Calculated properties

[DFT (r2SCAN)] amorphous InGaZnO4 cooled from the melt at 3 K/ps, O atom (bonded to 2 In and 1 Zn; 3.49 Å from the defect) at an O vacancy holding one H (charge -1; as H on metal; the missing O was bonded to 2 Ga and 2 Zn; nearest metals Zn at 1.3 Å, Zn at 1.6 Å, Ga at 2.3 Å, In at 2.8 Å and Ga at 3.2 Å) (remark: such values missed their lab check; a learned potential made the glass; it may ionize in a larger cell; metals trap two of the electrons, and in HSE06 such forms are almost never as stable as charge +1): C_Q(¹⁷O) = 6.33 MHz, EFG tensor asymmetry = 0.43
[LAK on r2SCAN geometries] amorphous In-Ga mixed oxide with a molar In-to-Ga ratio of 1:2, O atom (bonded to 3 Ga; 1.74 Å from the defect) at an O vacancy (charge 0; the missing O was bonded to 1 In and 2 Ga; nearest metals Ga at 1.4 Å, Ga at 2.0 Å, In at 2.1 Å, Ga at 3.4 Å and Ga at 3.4 Å) (remark: such values missed their lab check; a learned potential made the glass): C_Q(¹⁷O) = 4.72 MHz
[DFT (r2SCAN)] amorphous In-Ga oxide (In:Ga = 3:1), O atom (bonded to 4 In; 3.90 Å from the defect) at interstitial H (charge -1; as a hydroxyl; nearest metals In at 2.6 Å, In at 2.6 Å, In at 2.7 Å, Ga at 2.8 Å and Ga at 2.9 Å) (remark: such values missed their lab check; a learned potential made the glass; it may ionize in a larger cell; metals trap two of the electrons, and in HSE06 such forms are almost never as stable as charge +1): C_Q(¹⁷O) = -2.99 MHz, EFG tensor asymmetry = 0.57
[LAK on r2SCAN geometries] amorphous InGaZnO_x (In/Ga/Zn molar ratio 2/1/2), O atom (bonded to 2 In, 1 Ga and 1 Zn; 3.01 Å from the defect) at an O vacancy holding two H (charge +2; as one H on metal and a hydroxyl; the missing O was bonded to 3 In and 1 Ga; nearest metals Ga at 1.8 Å, In at 2.3 Å, In at 2.5 Å, In at 2.5 Å and Ga at 3.6 Å) (remark: such values missed their lab check; a learned potential made the glass): C_Q(¹⁷O) = -3.31 MHz
[HSE06 on r2SCAN geometries] amorphous InGaZnO_x (In/Ga/Zn molar ratio 5/1/3), O atom (bonded to 2 In, 1 Ga and 1 Zn; 2.71 Å from the defect) at an O vacancy holding two H (charge 0; as two H on metals; the missing O was bonded to 2 In and 1 Zn; nearest metals In at 2.1 Å, In at 2.1 Å, Zn at 2.2 Å, In at 3.2 Å and Zn at 3.2 Å) (remark: such values missed their lab check; a learned potential made the glass; the sign means little, as η is near 1): C_Q(¹⁷O) = -1.87 MHz
[LAK on r2SCAN geometries] amorphous Ga-Zn oxide (Ga:Zn = 2:1), O atom (bonded to 2 Ga and 1 Zn; 2.84 Å from the defect) at an O vacancy (charge +2; the missing O was bonded to 3 Ga; nearest metals Ga at 2.2 Å, Ga at 2.2 Å, Ga at 2.8 Å, Ga at 3.3 Å and Zn at 3.4 Å) (remark: such values missed their lab check; a learned potential made the glass; includes a lasting rearrangement of the glass): C_Q(¹⁷O) = 5.30 MHz
[HSE06 on r2SCAN geometries] amorphous InGaZnO_x (In/Ga/Zn molar ratio 1/3/2), O atom (bonded to 1 In, 1 Ga and 1 Zn; 2.96 Å from the defect) at an O vacancy (charge 0; the missing O was bonded to 3 Ga; nearest metals Ga at 1.4 Å, Ga at 1.7 Å, Ga at 1.9 Å, Zn at 3.5 Å and Zn at 3.5 Å) (remark: such values missed their lab check; a learned potential made the glass): C_Q(¹⁷O) = 4.83 MHz
[DFT (r2SCAN)] amorphous Ga-Zn oxide (Ga:Zn = 1:5), O atom (bonded to 4 Zn; 3.33 Å from the defect) at interstitial H (charge +1; as a hydroxyl; nearest metals Zn at 2.3 Å, Zn at 2.4 Å, Zn at 2.5 Å, Zn at 2.7 Å and Zn at 3.0 Å) (remark: such values missed their lab check; a learned potential made the glass): C_Q(¹⁷O) = -1.27 MHz, EFG tensor asymmetry = 0.71
[LAK on r2SCAN geometries] amorphous In-Ga-Zn oxide (In:Ga:Zn = 1:1:4), O atom (bonded to 2 In, 1 Ga and 1 Zn; 3.93 Å from the defect) at an O vacancy holding two H (charge 0; as two H on metals; the missing O was bonded to 1 In and 3 Zn; nearest metals Zn at 1.9 Å, Zn at 2.1 Å, Zn at 2.3 Å, In at 2.6 Å and Zn at 3.1 Å) (remark: such values missed their lab check; a learned potential made the glass): C_Q(¹⁷O) = 3.45 MHz
[HSE06 on r2SCAN geometries] amorphous form of Ga2O3, O atom (bonded to 3 Ga at 1.84 to 1.97 Å), undefected host, quenched structure no. 3 (remark: such values missed their lab check; a learned potential made the glass): C_Q(¹⁷O) = 5.79 MHz
[LAK on r2SCAN geometries] amorphous In-Ga-Zn oxide (In:Ga:Zn = 2:1:1), O atom (bonded to 2 In and 1 Ga; 2.92 Å from the defect) at interstitial H (charge -1; as H on metal; nearest metals Ga at 1.8 Å, In at 2.1 Å, Zn at 2.6 Å, Zn at 2.7 Å and In at 3.0 Å) (remark: such values missed their lab check; a learned potential made the glass; usually not the lowest form at this charge): C_Q(¹⁷O) = 3.52 MHz
[LAK on r2SCAN geometries] amorphous InGaZnO_x (In/Ga/Zn molar ratio 2/2/1), O atom (bonded to 1 In, 1 Ga and 1 Zn; 2.84 Å from the defect) at interstitial H (charge +1; as a hydroxyl; nearest metals Ga at 2.4 Å, In at 2.5 Å, Ga at 2.7 Å, Ga at 2.8 Å and In at 3.2 Å) (remark: such values missed their lab check; a learned potential made the glass; the sign means little, as η is near 1): C_Q(¹⁷O) = 4.59 MHz
[LAK on r2SCAN geometries] amorphous form of In2O3, O atom (bonded to 3 In; 3.03 Å from the defect) at an O vacancy holding one H (charge +1; as H on metal; the missing O was bonded to 3 In; nearest metals In at 1.9 Å, In at 2.0 Å, In at 2.9 Å, In at 3.6 Å and In at 3.7 Å) (remark: such values missed their lab check; a learned potential made the glass): C_Q(¹⁷O) = 4.33 MHz
[DFT (r2SCAN)] amorphous InGaZnO_x (In/Ga/Zn molar ratio 5/1/6), O atom (bonded to 4 Zn; 3.09 Å from the defect) at an O vacancy holding one H (charge +1; as H on metal; the missing O was bonded to 2 In and 2 Zn; nearest metals Zn at 2.2 Å, In at 2.2 Å, Zn at 2.6 Å, Zn at 2.6 Å and In at 2.7 Å) (remark: such values missed their lab check; a learned potential made the glass): C_Q(¹⁷O) = -2.64 MHz, EFG tensor asymmetry = 0.87
[LAK on r2SCAN geometries] amorphous InGaZnO_x (In/Ga/Zn molar ratio 4/2/3), O atom (bonded to 2 In, 1 Ga and 1 Zn at 1.88 to 2.31 Å), undefected host, quenched structure no. 3 (remark: such values missed their lab check; a learned potential made the glass): C_Q(¹⁷O) = 2.46 MHz
[HSE06 on r2SCAN geometries] amorphous InGaZnO_x (In/Ga/Zn molar ratio 1/1/2), O atom (bonded to 3 In and 1 Zn at 1.97 to 2.30 Å), undefected host, quenched structure no. 2 (remark: such values missed their lab check; a learned potential made the glass): C_Q(¹⁷O) = 3.00 MHz
[DFT (r2SCAN)] amorphous In-Ga mixed oxide with a molar In-to-Ga ratio of 1:1, O atom (bonded to 1 In and 2 Ga at 1.85 to 2.11 Å), undefected host, quenched structure no. 4 (remark: such values missed their lab check; a learned potential made the glass): C_Q(¹⁷O) = 5.66 MHz, EFG tensor asymmetry = 0.12
[LAK on r2SCAN geometries] amorphous InGaZnO_x (In/Ga/Zn molar ratio 3/1/2), O atom (bonded to 1 In, 2 Ga and 1 Zn; 2.69 Å from the defect) at interstitial H (charge -1; as H on metal; nearest metals Zn at 1.7 Å, In at 1.9 Å, In at 2.8 Å, Zn at 3.0 Å and Zn at 3.2 Å) (remark: such values missed their lab check; a learned potential made the glass; usually not the lowest form at this charge; includes a lasting rearrangement of the glass): C_Q(¹⁷O) = -3.15 MHz
[LAK on r2SCAN geometries] amorphous InGaZnO_x (In/Ga/Zn molar ratio 4/1/1), O atom (bonded to 2 In, 1 Ga and 1 Zn; 3.48 Å from the defect) at interstitial H (charge -1; as a hydroxyl; nearest metals Zn at 2.2 Å, In at 2.4 Å, In at 2.6 Å, Ga at 2.7 Å and Zn at 3.2 Å) (remark: such values missed their lab check; a learned potential made the glass; the structure isn't a minimum in HSE06; metals trap two of the electrons, and in HSE06 such forms are almost never as stable as charge +1; includes a lasting rearrangement of the glass): C_Q(¹⁷O) = -2.98 MHz
[LAK on r2SCAN geometries] amorphous In-Zn mixed oxide with a molar In-to-Zn ratio of 1:2, O atom (bonded to 2 In and 2 Zn; 2.78 Å from the defect) at an O vacancy holding two H (charge +2; as one H on metal and a hydroxyl; the missing O was bonded to 2 In and 2 Zn; nearest metals Zn at 1.9 Å, In at 2.0 Å, In at 2.3 Å, Zn at 3.0 Å and Zn at 3.5 Å) (remark: such values missed their lab check; a learned potential made the glass; the sign means little, as η is near 1): C_Q(¹⁷O) = 1.61 MHz
[DFT (r2SCAN)] amorphous InGaZnO_x (In/Ga/Zn molar ratio 10/1/1), O atom (bonded to 4 In; 3.24 Å from the defect) at an O vacancy holding one H (charge -1; as H on metal; the missing O was bonded to 3 In; nearest metals In at 2.1 Å, In at 2.2 Å, In at 2.3 Å, In at 2.6 Å and In at 3.6 Å) (remark: such values missed their lab check; a learned potential made the glass; it may ionize in a larger cell; metals trap two of the electrons, and in HSE06 such forms are almost never as stable as charge +1): C_Q(¹⁷O) = -2.73 MHz, EFG tensor asymmetry = 0.11
[LAK on r2SCAN geometries] amorphous InGaZnO_x (In/Ga/Zn molar ratio 1/4/1), O atom (bonded to 2 In and 2 Ga; 3.11 Å from the defect) at an O vacancy (charge +2; the missing O was bonded to 2 In and 1 Ga; nearest metals Ga at 2.2 Å, In at 2.5 Å, In at 2.6 Å, Ga at 3.1 Å and In at 3.4 Å) (remark: such values missed their lab check; a learned potential made the glass): C_Q(¹⁷O) = -2.49 MHz
[HSE06 on r2SCAN geometries] amorphous InGaZnO_x (In/Ga/Zn molar ratio 2/1/3), O atom (bonded to 3 In and 1 Zn; 2.99 Å from the defect) at interstitial H (charge -1; as a hydroxyl; nearest metals Zn at 2.5 Å, Zn at 2.6 Å, In at 2.7 Å, In at 2.9 Å and Zn at 2.9 Å) (remark: such values missed their lab check; a learned potential made the glass; it may ionize in a larger cell; metals trap two of the electrons, and in HSE06 such forms are almost never as stable as charge +1): C_Q(¹⁷O) = -2.64 MHz
[DFT (r2SCAN)] amorphous In-Ga mixed oxide with a molar In-to-Ga ratio of 1:5, O atom (bonded to 3 Ga; 3.13 Å from the defect) at an O vacancy (charge 0; the missing O was bonded to 1 In and 2 Ga; nearest metals In at 1.5 Å, Ga at 1.8 Å, Ga at 2.5 Å, Ga at 3.4 Å and Ga at 3.7 Å) (remark: such values missed their lab check; a learned potential made the glass): C_Q(¹⁷O) = 6.87 MHz, EFG tensor asymmetry = 0.16
[DFT (r2SCAN)] amorphous In-Zn mixed oxide with a molar In-to-Zn ratio of 1:1, O atom (bonded to 1 In and 3 Zn; 3.57 Å from the defect) at interstitial H (charge +1; as a hydroxyl; nearest metals Zn at 2.4 Å, In at 2.5 Å, Zn at 2.6 Å, In at 2.6 Å and In at 2.7 Å) (remark: such values missed their lab check; a learned potential made the glass): C_Q(¹⁷O) = 3.12 MHz, EFG tensor asymmetry = 0.83